{"formula": "initially bare Si0.5Ge0.5(100), with buckled dimers (p(2×2)), after adsorbing 19.6 O per nm²", "case": "reaction O(g) → O(surface), 1.23 nm² cell", "xc": "r²SCAN+rVV10", "remark": "this method missed its lab check on metals; a rebuilt layer, which a real surface needn't reach; one random arrangement of the alloy", "integral reaction energy at this coverage, averaged from zero coverage [eV]": -6.94}
{"formula": "α-quartz SiO2(10-10) with 7.6 vicinal silanols per nm², after adsorbing 0.8 HCl per nm²", "case": "reaction HCl(g) → HCl(surface, split or whole), 1.31 nm^2 surface supercell", "xc": "(RPA+rSE)@PBEsol//r²SCAN+rVV10", "remark": "not checked against measurements", "integral reaction energy at this coverage, averaged from zero coverage [eV]": -0.30}
{"formula": "hydroxylated rutile SnO2(110) with 4.7 terminal and 4.7 bridging OH per nm², 9.3 OH per nm² of which were then replaced by Br", "case": "reaction OH(surface) + HBr(g) → Br(surface) + H2O(g), 1.29 nm^2 surface supercell", "xc": "r²SCAN+rVV10", "remark": "not checked against measurements; sensitive to the slab's thickness", "integral reaction energy at this coverage, averaged from zero coverage [eV]": 0.14, "mean ΔE_rxn from 7.0 nm⁻² up to this coverage [eV]": 0.98}
{"formula": "S-covered Ag(111) at a coverage of 6.9 S atoms/nm², starting from the clean surface", "case": "reaction H2S(g) → S(surface) + H2(g), 0.86 nm^2 surface supercell", "xc": "RPBE//r²SCAN+rVV10", "remark": "r2SCAN+rVV10 missed its lab check; a rebuilt layer, which a real surface needn't reach", "integral reaction energy at this coverage, averaged from zero coverage [eV]": 0.02}
{"formula": "GaN(0001):F (3 F per 4 top Ga) + 1.9 HF nm⁻²", "case": "reaction HF(g) → HF(surface, split or whole), 1.05 nm^2 surface supercell", "xc": "RPBE//r²SCAN+rVV10", "remark": "not checked against measurements; a rebuilt layer, which a real surface needn't reach; the polar slab has an unscreened field", "integral reaction energy at this coverage, averaged from zero coverage [eV]": -0.91, "mean ΔE_rxn from 1.0 nm⁻² up to this coverage [eV]": -1.36}
{"formula": "originally adsorbate-free β-Si3N4(10-10) following uptake of 9.1 H atoms nm⁻²", "case": "reaction 1/2 H2(g) → H(surface), 1.32 nm^2 surface supercell", "xc": "RPBE//r²SCAN+rVV10", "remark": "not checked against measurements; a rebuilt layer, which a real surface needn't reach", "integral reaction energy at this coverage, averaged from zero coverage [eV]": -1.39, "mean ΔE_rxn from 6.0 nm⁻² up to this coverage [eV]": -1.25}
{"formula": "H-terminated Ge(110) (one H per top Ge atom) with 4.4 HCl per nm² adsorbed", "case": "reaction HCl(g) → HCl(surface, split or whole), 1.36 nm^2 surface supercell", "xc": "HSE06//r²SCAN+rVV10", "remark": "r2SCAN+rVV10 missed its lab check on metals; a rebuilt layer, which a real surface needn't reach", "integral reaction energy at this coverage, averaged from zero coverage [eV]": -0.08, "mean ΔE_rxn from 2.9 nm⁻² up to this coverage [eV]": -0.10}
{"formula": "Br-covered Al(100) at a coverage of 12.6 Br atoms/nm², starting from the clean surface", "case": "reaction 1/2 Br2(g) → Br(surface), 1.27 nm^2 surface supercell", "xc": "RPBE//r²SCAN+rVV10", "remark": "r2SCAN+rVV10 missed its lab check; a rebuilt layer, which a real surface needn't reach", "integral reaction energy at this coverage, averaged from zero coverage [eV]": -1.40, "mean ΔE_rxn from 9.4 nm⁻² up to this coverage [eV]": -1.09}
{"formula": "hexagonal La2O3(0001), originally bare, with an adsorbed HBr density of 1.7 nm⁻²", "case": "reaction HBr(g) → HBr(surface, split or whole), 1.20 nm^2 surface supercell", "xc": "r²SCAN+rVV10", "remark": "not checked against measurements", "integral reaction energy at this coverage, averaged from zero coverage [eV]": -2.22, "mean ΔE_rxn from 0.8 nm⁻² up to this coverage [eV]": -2.34}
{"formula": "initially bare cubic TaN(100), after replacing 5.2 N per nm² by 3 F each", "case": "reaction N(surface) + 3/2 F2(g) → 3 F(surface) + 1/2 N2(g), 0.77 nm² cell", "xc": "rev-vdW-DF2//r²SCAN+rVV10", "remark": "not checked against measurements; a rebuilt layer, which a real surface needn't reach; r2SCAN+rVV10's magnetism here may be an artefact; the slab may be too thin; the starting surface has a lower form", "integral reaction energy at this coverage, averaged from zero coverage [eV]": -10.63}
{"formula": "fluorinated MgO(111), with 13.1 bridging F per nm², after adsorbing 8.7 HF per nm²", "case": "reaction HF(g) → HF(surface, split or whole), 0.92 nm² cell", "xc": "rev-vdW-DF2//r²SCAN+rVV10", "remark": "not checked against measurements; a rebuilt layer, which a real surface needn't reach", "integral reaction energy at this coverage, averaged from zero coverage [eV]": -1.23, "mean ΔE_rxn from 6.6 nm⁻² up to this coverage [eV]": -1.36}
{"formula": "rearranged, initially bare monoclinic ZrO2(001) surface in which 2.8 O atoms per nm² have each been replaced by 2 Br", "case": "reaction O(surface) + 2 HBr(g) → 2 Br(surface) + H2O(g), 1.07 nm^2 surface supercell", "xc": "HSE06//r²SCAN+rVV10", "remark": "not checked against measurements; a rebuilt layer, which a real surface needn't reach", "integral reaction energy at this coverage, averaged from zero coverage [eV]": -1.56, "mean ΔE_rxn from 0.9 nm⁻² up to this coverage [eV]": -1.03}